Computed values

We ran r2SCAN+rVV10 on orthorhombic Sc2GeSe5 in Imm2 and found that its magnetic moment per atom is 0.0 μ_B/atom.
When Zr3TaMo2B2CN3 in Amm2 is calculated with r²SCAN, the volume is 11 Å3/atom.
We ran r2SCAN+DMFT at 600 K with a fixed double counting on tetragonal ZrFe4Si2 in P42/mnm (double counting: fixed, bands: r2scan, kelvin: 600) and found that its magnetic-ion PDOS normalized to the total DOS at the poorer DMFT gap edge (0 when the gap is absent or determined by a wide band) is 0.00 %.
When orthorhombic La2Rh3C2 in Cmmm is calculated with r²SCAN, the volume is 18 Å3/atom.
When triclinic RuV2O5 in P1 is calculated with r2SCAN+U, the largest local moment is 1.42 μB, the J_s is 0.42 T and the ferromagnetic stabilization energy relative to the lowest competing magnetic order is 4 meV per magnetic atom.
When an orthorhombic Mn2ZnSn(010) slab in Cmcm is calculated with r2SCAN+rVV10, the E_vac − E_F is 4.4 eV.
When orthorhombic PdAl2O4 in Imma is calculated with r²SCAN, the magnetic moment per atom is 0.0 μ_B/atom.
When tetragonal Ba3ZrO5 in P4/nmm is calculated with r²SCAN, the magnetic moment per atom is 0.0 μ_B/atom.